Simulation summary

[r2SCAN meta-GGA] half-Heusler ErNiSb in F-43m: shear modulus = 66.3 GPa, E-modulus = 164 GPa, negative ratio of transverse to axial strain = 0.24, crystallographic density D_x = 9.38 g/cm³, bulk modulus of elasticity = 103 GPa, elastic anisotropy index Aᵁ = 0.16